[PBEsol] PbCd2O4 (No. 12): B0 = 72 GPa
[PET-OMat-S (machine-learned potential)] RhV (No. 10): B0 = 219 GPa